{"formula": "tetragonal Cu3Ga5As2Se6", "sg": "P-42m, #111", "xc": "HSE", "calculated band gap [eV]": 1.15}
{"formula": "rhombohedral KNaH2", "sg": "R-3m, #166", "xc": "rev-vdW-DF2", "calculated band gap [eV]": 3.44}
{"formula": "trigonal Na2PbS2", "sg": "P-3m1, #164", "xc": "HSE", "calculated band gap [eV]": 2.38}
{"formula": "NbNiAl", "sg": "F-43m", "xc": "r²SCAN", "calculated band gap [eV]": 0.11}
{"formula": "tetragonal Mg4GeTe5", "sg": "I-4, #82", "xc": "r²SCAN+rVV10", "calculated band gap [eV]": 1.56}
{"formula": "cubic TlPt3O4", "sg": "Fm-3m, #225", "xc": "HSE", "calculated band gap [eV]": 2.39}
{"formula": "orthorhombic NaSi2N3", "sg": "Cmc21, #36", "xc": "HSE", "calculated band gap [eV]": 5.81}
{"formula": "hexagonal LiY3SiSe6S", "sg": "P63, #173", "xc": "HSE", "calculated band gap [eV]": 2.77}
{"formula": "orthorhombic PbSnS2", "sg": "Pmn21, #31", "xc": "HSE", "calculated band gap [eV]": 0.10, "expt.": "PbSnS2 (Pnma): optical gap = 1.05 eV"}
{"formula": "rhombohedral LuUC2", "sg": "R-3m, #166", "xc": "r²SCAN", "calculated band gap [eV]": 0.00}
{"formula": "cubic Sr2OsH6", "sg": "Fm-3m, #225", "xc": "G0W0 with spin-orbit coupling", "calculated band gap [eV]": 3.97}
{"formula": "Pt5GaBi", "sg": "P4/mmm", "xc": "r²SCAN", "calculated band gap [eV]": 0.00}
{"formula": "Ba2As3P4Br", "sg": "P21/m", "xc": "r²SCAN+rVV10", "calculated band gap [eV]": 1.35}
{"formula": "alpha-arsenic tritelluride", "sg": "C2/m, #12", "xc": "HSE", "calculated band gap [eV]": 0.76, "expt.": "band gap = 1.0 eV (298 K)"}
{"formula": "trigonal BaInPbH", "sg": "P3m1, #156", "xc": "r²SCAN+rVV10", "calculated band gap [eV]": 0.11}
{"formula": "trigonal BaTlBi", "sg": "P3m1, #156", "xc": "HSE", "calculated band gap [eV]": 0.80}
{"formula": "rhombohedral LaBiMn2O6", "sg": "R3, #146", "xc": "HSE", "calculated band gap [eV]": 0.26}
{"formula": "orthorhombic Rb2PtSb2", "sg": "Cmcm, #63", "xc": "HSE", "calculated band gap [eV]": 1.20}
{"formula": "BeGeO3", "sg": "C2/m", "xc": "DD-r²SCANH with spin-orbit coupling", "calculated band gap [eV]": 6.59}
{"formula": "AgAlSe2", "sg": "P-4m2", "xc": "HSE", "calculated band gap [eV]": 1.81, "expt.": "AgAlSe2 (chalcopyrite, I-42d): band gap = 2.55 eV"}
{"formula": "orthorhombic CsRb2(BH4)3", "sg": "Imm2, #44", "xc": "HSE", "calculated band gap [eV]": 6.86}
{"formula": "cubic calcium scandate", "sg": "Fd-3m, #227", "xc": "an optimally tuned hybrid", "calculated band gap [eV]": 6.54}
{"formula": "tetragonal Na3CuOTe", "sg": "I4mm, #107", "xc": "HSE", "calculated band gap [eV]": 2.24}
{"formula": "rhombohedral strontium nitride iodide", "sg": "R-3m, #166", "xc": "HSE06+D3", "calculated band gap [eV]": 2.81}
{"formula": "cubic Tl7PtSe8", "sg": "Fm-3m, #225", "xc": "r²SCAN", "calculated band gap [eV]": 0.00}
{"formula": "monoclinic lithium perrhenate", "sg": "P2/c, #13", "xc": "r²SCAN", "calculated band gap [eV]": 2.91}
{"formula": "trigonal CaSnP2", "sg": "P3m1, #156", "xc": "HSE", "calculated band gap [eV]": 0.00}
{"formula": "orthorhombic Hg2GeO4", "sg": "Fddd, #70", "xc": "DD-r²SCANH with spin-orbit coupling", "calculated band gap [eV]": 3.16}
{"formula": "Pd4Ga3Si", "sg": "R3", "xc": "r²SCAN+rVV10", "calculated band gap [eV]": 0.00}
{"formula": "rhombohedral Li3AuSe2", "sg": "R-3c, #167", "xc": "HSE", "calculated band gap [eV]": 3.15}
{"formula": "monoclinic sodium zirconium chloride", "xc": "HSE", "calculated band gap [eV]": 4.90}
{"formula": "Zn2SeCl2", "sg": "I-4m2", "xc": "HSE", "calculated band gap [eV]": 3.13}